Crystal & Symmetry & Case & Functional & Remark & Shortest interatomic distance d(Mo–S) at the highest stress for pairs that were neighbours before straining [Å] & Maximum Mo–S bond length at peak stress (bonds as defined in the unstrained crystal) [Å] \\
\hline
MoS$_2$ & P6$_3$/mmc, No. 194 & 2H polytype, [2$\bar{1}$$\bar{1}$0] uniaxial tension, all other stress components zero & r2SCAN+rVV10 & the structure may change to another form before the highest stress & 2.34 & 2.52 \\